Simulation summary

| compound | system | method | remark | harmonic wavenumber [cm-1] |
|---|---|---|---|---|
| (101) surface of α-cristobalite SiO$_2$ with 4.9 Q³ silanols/nm² | band of the torsion of OH bonded to Si (mixed with the bend of OH bonded to Al; one mode per cell) at the reacting site before the step Al-O-H* + Hf(NMe2)4 → Al-O-Hf(NMe2)3* + HNMe2 (earlier: AlMe3 monomer binds at O-H and loses Me as CH4, then H2O replaces the grafted group's Me with OH, releasing CH4 (twice)), 1.6 nm² cell | rev-vdW-DF2 | such values missed their lab check in r2SCAN+rVV10 | 906 |